Calculated properties

tetragonal silver tetrabromomercurate(II) (Ag$_2$HgBr$_4$) (space group I$\bar{4}$2m), neutral argon interstitial, 35-atom supercell by DFT-HSE06 -> calculated widest gap in the density of states around E$_F$ 2.343 eV, calculated E$_{gap}$ (HOMO-LUMO) 2.343 eV
trigonal ScIn$_2$Ga$_3$N$_6$ (space group P3m1) by r2SCAN+D3(BJ)-ATM -> calculated widest gap in the density of states around E$_F$ 0.921 eV, calculated E$_{gap}$ (HOMO-LUMO) 0.921 eV